Rh3Te8 in R-3, rhombohedral, substitutional Se on the Te site (SeTe) (4-fold site), 1 in every 24 substituted
functional: AM05
remark: doubtful: it includes the strain energy of another functional's geometry
substitution energy: 0.1 eV

cubic cadmium(II) selenide in F-43m, cubic, substitutional Pt on the Cd site (PtCd), 1 in every 16 substituted
functional: DFT (PBEsol)
remark: doubtful
substitution energy: 2.6 eV

α-gallium sesquioxide, substitutional Au on the Ga site (AuGa), 1 in every 16 substituted
functional: DFT (PBEsol)
substitution energy: 6.6 eV

Y2IrRh in P4/mmm, Pt substituting for Rh, 1 in 8
functional: r2SCAN+rVV10
substitution energy: -0.8 eV